Simulation summary

## intermetallic ErCoAl<sub>3</sub> (space group Pnma)
DFT (r2SCAN) results
formation energy: -0.5 eV per atom

## Ge<sub>2</sub>O<sub>12</sub>Y<sub>5</sub> (space group C2/m)
DFT (r2SCAN) results
formation energy: -3.1 eV per atom

## ilmenite-type MgSnO3 (space group R-3)
PBE0 results
formation energy: -2.1 eV per atom

## Mg<sub>3</sub>SeTe<sub>2</sub> (space group Cmc2<sub>1</sub>)
r2SCAN+rVV10 results
formation energy: -1.2 eV per atom

## intermetallic Tb<sub>2</sub>CoGa<sub>8</sub> (space group P4/mmm)
DFT (r2SCAN) results
formation energy: -0.5 eV per atom

## B<sub>6</sub>Ba<sub>3</sub>O<sub>16</sub>Si<sub>2</sub> (space group P-1)
r2SCAN+rVV10 results
formation energy: -3.0 eV per atom

## TiMo<sub>3</sub>Mn<sub>2</sub>B<sub>4</sub> (titanium molybdenum manganese boride) (space group Amm2)
DFT (r2SCAN) results
formation energy: -0.6 eV per atom

## ErBiO<sub>3</sub> (erbium bismuth oxide) (space group R3c)
hybrid DFT (HSE06) results
formation energy: -2.4 eV per atom

## MnCo4Ga5 (space group P4/mmm)
DFT (r2SCAN) results
formation energy: -0.2 eV per atom

## NaAl<sub>5</sub>Ti<sub>2</sub>O<sub>12</sub> (sodium aluminum titanium oxide) (space group Pbam)
DFT (r2SCAN) results
formation energy: -3.2 eV per atom

## ClMnSbSe<sub>2</sub> (space group C2/m)
DFT (r2SCAN) results
formation energy: -0.8 eV per atom

## Y<sub>2</sub>AgS (yttrium silver sulfide) (space group R-3m)
DFT (r2SCAN) results
formation energy: -1.2 eV per atom

## NaBiO<sub>2</sub> (sodium bismuth oxide) (space group C2/c)
hybrid DFT (HSE06) results
formation energy: -1.3 eV per atom

## orthorhombic RbAg2AsS4 (space group I222)
hybrid DFT (HSE06) results
formation energy: -0.5 eV per atom

## F<sub>2</sub>KMg<sub>2</sub>NaO<sub>10</sub>Si<sub>4</sub> (space group C2/m)
DFT (r2SCAN) results
formation energy: -3.1 eV per atom

## WMo<sub>2</sub>NiB<sub>3</sub> (tungsten molybdenum nickel boride) (space group Cmcm)
DFT (LDA) results
formation energy: -0.5 eV per atom